Simulation summary

- monoclinic strontium pyroborate(001) slab (space group P2₁/c), top layer O, then O and B: r2SCAN meta-GGA energy of occupied surface states above the valence band maximum 0.54 eV, direction-averaged surface stress (tensile positive) -0.1 N/m